Calculated properties

| Compound | Space group | System | Method | Remark | Highest zone-center phonon [cm-1] |
|---|---|---|---|---|---|
| K3Na6As2P | Immm | -1.5% biaxial strain in the (010) plane | PBEsol | without LO-TO splitting | 207 |